formula  space group  case  theory  remark  result
TaMo2CrN2 (tantalum molybdenum chromium nitride)  P4mm  Pb dopant on a Ta site (PbTa), 1-in-4 replacement  HSE06  doubtful: the k-mesh, or the interpolation on it, may be too coarse  total spin moment per cell 7.441 μ_B
BaSrPdAl  R3m  (11-20) surface, 4.4 Å film  r2SCAN  -  surface energy σ 0.54 J/m^2
KRhTe2  R3m  -  r2SCAN  -  isotropic shear modulus μ (Hill approximation) 24.42 GPa; isotropic Young's modulus in the Voigt–Reuss–Hill (VRH) scheme 62.19 GPa; elastic constant C11 96.84 GPa; elastic constant C12 35.34 GPa; elastic constant C13 25.54 GPa
Cu2CoSnS4  I-42m  -  PBEsol  -  highest spin magnetic moment among all atomic sites 1.856 μ_B
W-Rh-Al compound WRh3Al2  -  (101) thin film, ~11 Å slab cut parallel to {301} of the tetragonal parent structure, with Ti occupying the outermost Al sites  PBEsol  -  mean nearest-neighbour distance 2.522 Å; geometric thickness (center to center of the outermost atoms) 10.31 Å; shortest interatomic distance between a substituted site and the remainder of the film 2.425 Å
Mg-Y-Co compound Mg3Y2Co2  Cmmm  (100) facet, t_film = 3.7 Å  BLYP+SOC  -  D(E) averaged from about 0.2 eV below to about 0.2 eV above E_F 0.982 states/eV per atom; highest spin magnetic moment among all atomic sites 1.007 μ_B; maximum on-site orbital magnetic moment (absolute value) 0.052 μ_B
Ti-Co-Sn compound TiCo6Sn6  P6/mmm  -  PBEsol+DMFT  -  maximum PM-phase persistent d-shell moment 0.583 μ_B; largest instantaneous d-shell magnetic moment 1.736 μ_B; mass enhancement factor 1.526
Ca-La-Ag-Au compound CaLa2Ag3Au3  P-62m  -  PBEsol  -  isotropic aggregate V_P 2.976 km/s; shear sound speed (polycrystalline) 1.231 km/s; θ_D from the mean sound velocity 145.7 K
Sr2FeNiO6 (strontium iron nickel oxide)  Fm-3m  Cu dopant on a Fe site (CuFe), 1-in-4 replacement  WC  doubtful: it includes the strain energy of another functional's geometry  energy of substitution 3.78 eV
Cu-Zn-Al compound Cu2ZnAl2  Pmmn  (100) facet, t_film = 6.1 Å  HSE06  -  theoretical energy gap 0.00 eV
C15 TaCo2  Fd-3m  Al substituting for Co, 1 in 16  HSEsol  doubtful: the run may have ended in a false, metastable or unconverged electronic or spin state  D(E) averaged from about 0.4 eV below to about 0.4 eV above E_F 0.449 states/eV per atom; spin polarization around the Fermi energy 19.42 %; total spin moment per cell 35.46 μ_B; highest spin magnetic moment among all atomic sites 2.193 μ_B
manganese disulphide (MnS2)  P-3m1  ultrathin sheet, 2 monolayers  HSE06  -  net magnetic moment μ 1.00 Bohr magnetons per atom
Tl3TaS3Se  R3m  Cd dopant on a Tl site (CdTl), 1-in-12 replacement  DD-r²SCANH  -  theoretical maximum gap around the Fermi energy 1.436 eV; theoretical electronic gap between occupied and empty levels 1.081 eV; total spin moment per cell 1 μ_B; highest spin magnetic moment among all atomic sites 0.317 μ_B
Cs3RbAu4O4 (cesium rubidium gold oxide)  Imm2  -  HSE06  -  mean atomic volume 26.9 Å3/atom
Hg2Zn3Se5 (mercury zinc selenide)  Imm2  -  PBEsol  -  lowest q = 0 optical phonon frequency ν_opt (minus sign if imaginary) 24.55 cm⁻¹
Sc-Ti-Pd compound ScTiPd2  P4/mmm  (110) facet, t_film = 8.9 Å  HSE06  -  workfunction 3.73 eV
Sr-Ag-Al compound SrAg2Al5  Immm  -  HSE06  -  D(E) averaged from about 0.4 eV below to about 0.4 eV above E_F 0.256 states/eV per atom
Sc4Ga3Si (scandium gallium silicide)  Pmm2  Sb dopant on a Si site (SbSi), 1-in-4 replacement  PET-OMat-S (machine-learned potential)  -  energy of substitution 0.06 eV
alpha-La2W2O9  -  Y dopant on a La site (YLa) (site 1 of 2), 1-in-4 replacement  PBEsol  -  energy of substitution 0.66 eV
KVF2Cl2  P4/mmm  -  PET-OMat-S (machine-learned potential)  -  mean atomic volume 21.6 Å3/atom
TaRh6Pt5  Cmmm  (010) surface, 11.6 Å film  LDA  -  D(E) averaged from about 0.2 eV below to about 0.2 eV above E_F 1.301 states/eV per atom
HfP2O6F2  P-3m1  ultrathin sheet, 3 monolayers  HSE06+D3  -  energy of cleavage 0.20 J/m^2
MoNi2Si3 (molybdenum nickel silicide)  R3m  Nb dopant on a Mo site (NbMo), 1-in-4 replacement  r²SCAN+SOC  -  energy of substitution -0.95 eV
SnGe2Si9  Cm  In substituting for Sn, 1 in 4  r2SCAN  -  a-axis length 17.29 Å; b lattice parameter 3.904 Å; lattice parameter c 7.885 Å; average bond length at the dopant site (4 nearest neighbors) 2.546 Å; change in average atomic volume -0.082 %
B2 TiCo  Pm-3m  Bi dopant on a Ti site (BiTi), 1-in-16 replacement  MS1  doubtful: it includes the strain energy of another functional's geometry  energy of substitution 1.59 eV
Sc2ZrNiAu2Al3  Amm2  (010) facet, t_film = 18.7 Å  optB86b-vdW  -  theoretical energy gap 0.00 eV
NiTi  I4/mmm  -  BEEF-vdW  -  net magnetic moment μ 0.11 Bohr magnetons per atom
scheelite-type calcium molybdenum oxide  -  N dopant on an O site (NO), dopant: N, 6.25%  PBEsol  -  total spin moment per cell 1 μ_B; highest spin magnetic moment among all atomic sites 0.457 μ_B
Ti-Nb-Mo-Ag compound TiNb2Mo4Ag  C2/m  -  MS-B86bl  -  theoretical energy gap 0.00 eV
Au9Cu  P2/m  -  r2SCAN  -  mean nearest-neighbour (NN) distance of gold for a coordination number of 12 2.923 Å
HfTi2VSe8 (hafnium titanium vanadium selenide)  P2/m  ultrathin sheet, 1L  r²SCAN+D3(BJ)  -  formation energy -1.13 eV per atom
CaZnP  C2/m  (001) surface, 12.5 Å film  HSE06  -  valence band maximum below the vacuum level 3.09 eV